First-principles data

## C$_{2}$H$_{3}$N$_{2}$S$_{2}$ (P1)
r²SCAN+D3 results
average volume per atom: 14.0 Å³/atom

## NaGdGeO$_{4}$ (Pnma)
r²SCAN+rVV10 results
average volume per atom: 14.1 Å³/atom

## GdTaC$_{2}$ (R$\bar{3}$m)
r²SCAN results
remark: the magnetic order is undecided
maximum atomic magnetic moment μ$_{max}$: 6.92 μB
magnetization: 0.00 T
unsigned degree of spin polarisation at E$_{F}$: 0.0 %
ferromagnetic stabilization energy relative to the lowest competing magnetic order: -2 meV per magnetic atom

## CrGe (C2/m)
r²SCAN results
bulk modulus B$_{0}$: 78 GPa

## ZrPtAl (Pnma)
r²SCAN results
density ρ: 9.79 g cm⁻³
E$_{coh}$: 6.12 eV/atom
electronic density of states at the Fermi level N(E$_{F}$): 0.503 per eV per atom

## Li2SrOs2O7 (I4/mmm)
r²SCAN linear response results
spin-wave bandwidth (linear response): 242 meV
linear-response Curie–Weiss temperature Θ$_{CW}$: -861 K
spin-wave velocity v$_{sw}$ from linear-response theory: 97.1 km s⁻¹

## K$_{2}$SnP$_{2}$ (Ibam)
PBE results
density ρ: 2.66 g cm⁻³
E$_{coh}$: 2.75 eV/atom

## Na2TeI6 (R-3)
r²SCAN+rVV10 results
calculated monolayer E$_{g}$,dir − E$_{g}$: 0.02 eV
isolated-layer ionization energy IE (work function if metallic): 6.87 eV
vacuum-level shift from one side of a freestanding layer to the other: 0.00 eV
calculated ΔE$_{g}$ (free-standing 1L − bulk): 0.37 eV
net sheet magnetisation of a free-standing layer: 0 μB per nm²